Computed values

formula & symmetry & system & theory & remark & result \\
\hline
MgLaSn & P63/mmc & - & DFT (r2SCAN) & - & ΔEf -0.7 eV atom⁻¹ \\
Ba2LaNbO6 & I4/m & - & MN12-SX & - & calculated electronic band gap 4.8 eV \\
Hf2AlO & P63/mmc & - & mBEEF & - & density of states N(E) averaged over approximately EF ± 0.2 eV 0.485 states/eV per atom \\
Fe9Ge & C2/m & pressurized to 10 GPa & DFT (LDA) & - & density of states N(E) averaged over approximately EF ± 0.2 eV 0.923 states/eV per atom; degree of spin polarisation around EF -0.39 %; maximum local spin moment 2.303 μB \\
CsRb2TcO4 & I-4 & - & DFT (r2SCAN) & doubtful & orientationally averaged effective hole mass (harmonic average) 5.641 m_e \\
HgGa4Bi4Te & R3m & - & hybrid DFT (HSE06) & - & V/N 33 Å3/atom \\
La2PtSe & R-3m & - & hybrid DFT (HSE06) & - & Debye temperature (elastic) 178.6 K \\
SnPAsO6 & P312 & - & DFT-PBEsol & - & orientationally averaged effective hole mass (harmonic average) 0.549 m_e; Hill-averaged shear modulus GH 63.18 GPa; Hill Young's modulus EH 164.4 GPa; single-crystal elastic constant C11 308.0 GPa; single-crystal elastic constant C12 120.7 GPa \\
CoPd8 & I4/mmm & - & DFT-PBEsol & - & V/N 14 Å3/atom \\
LiCd2InTe2Se2 & Fmm2 & - & DFT (r2SCAN) & - & calculated electronic band gap 1.5 eV \\
TaAu & P4/nmm & +2.4% uniaxial deformation along [100] & DFT (r2SCAN) & - & frequency of the lowest Γ-point optical mode (negative values denote imaginary frequencies) 39.09 cm^-1 \\
LaCu2Zn2B & P4/mmm & - & AM05 & - & density of states N(E) averaged over approximately EF ± 0.2 eV 0.573 states/eV per atom \\